First-principles data

DFT (LDA) predicts that MnRhCoSi (F-43m) has a net magnetization of 1.2 μB per atom. r²SCAN+rVV10 predicts that Pt₂FeHf (P4/mmm, #123) has a net magnetization of 0.5 μB per atom. DFT-r2SCAN gives PtCo₃N (Pm-3m, #221) (+2% biaxial strain in the (001) plane) a net magnetization of 1.1 μB per atom. rVV10 predicts that normal spinel Ga₂CuO₄ has a net magnetization of 0.1 μB per atom. DFT-PBEsol gives TaVIr2O8 (Immm) (+0.5% biaxial strain in the (001) plane) a net magnetization of 0.1 μB per atom. DFT-r2SCAN gives Ru₆Mo₂CrSi₃ (Immm, #71) (remark: doubtful: it relaxed to a cell whose proportions differ from the given one's by over 8%) a net magnetization of 0.4 μB per atom. SCAN gives IrBaF₆ (R-3m, #166) a net magnetization of 0.1 μB per atom. v2-sregTM predicts that Sn₄NiMn₃Lu₂ (C222, #21) (on the lattice of Lu2Mn3NiGe4) has a net magnetization of 0.5 μB per atom. M05-2X predicts that GaInMnTe₄ (I-4, #82) (remark: not the ground state) has a net magnetization of 0.7 μB per atom. HSEsol predicts that MoCu₂Br₆ (R-3, #148) (+2.4% biaxial strain in the (0001) plane) has a net magnetization of 0.2 μB per atom. MS-PBEl gives CuAu₂Ti (P4mm, #99) a net magnetization of 0.2 μB per atom. DFT (LDA) predicts that Ag2FeBr4 (Cmmm) has a net magnetization of 0.6 μB per atom. DFT-r2SCAN gives GaGd₃C (Pm-3m, #221) a net magnetization of 4.2 μB per atom. HISS gives Cu₃Ti₅ (P-4m2, #115) a net magnetization of 0.7 μB per atom. DFT-HSE06 gives NiMoO3 (R-3) (-1% biaxial strain in the (0001) plane) (remark: doubtful: the run may have ended in a false, metastable or unconverged electronic or spin state) a net magnetization of 0.2 μB per atom. DFT-HSE06 predicts that AlNi₂Pd (P4/mmm, #123) (-1.5% uniaxial strain along [001]) has a net magnetization of 0.3 μB per atom.